First-principles data

| Compound | System | Functional | Remark | Result |
|---|---|---|---|---|
| gas-phase dissociation Cr(CO)4(SMe2) → Cr(CO)4 + Me2S | - | B2GP-PLYP-D3(BJ)//ωB97X-D3(BJ) | not checked against measurements | bond dissociation energy at 0 K 1.83 eV |
| germanium dangling bond with two Ge neighbors and one O neighbor, near the interface between Ge(001) and Al2O3 | 0.9 Å into the Ge from interface 1, the upper (001) face of Ge against Al2O3, total charge -1, reaction: Ge-H + H in a bond of the channel → bare Ge + H2 | HSE06 + transition-state theory with a kT/h prefactor | one path at one site in one model; not checked against measurements | log10 k_−1 (k_−1 in s⁻¹, reverse step, ZPE-corrected) at 125 °C -7.1; log10 k_−1 (k_−1 in s⁻¹, reverse step, ZPE-corrected) at 400 °C 1.3 |